First-principles data

rhombohedral Sr14Sn3P12 (R3, rhombohedral)
functional: r²SCAN+rVV10
bulk modulus B: 46 GPa